DFT results

- monoclinic ZrO2 [P21/c], Ti on Zr's site, charge -1, spin 1/2, about C1 symmetry, nucleus: Zr with 7 O at 2.08 to 2.27 Å, 3.45 Å from the atom with the most spin: HSE (remark: hardly checked against measurements for such a metal; the isotropic part is numerically unsure by about 3 MHz; the isotropic part lacks core polarization) zirconium-91 principal hyperfine coupling (smallest in magnitude) -2.56 MHz, intermediate-magnitude principal value of the ⁹¹Zr hyperfine tensor -2.96 MHz, largest-magnitude principal value of the ⁹¹Zr hyperfine tensor -3.22 MHz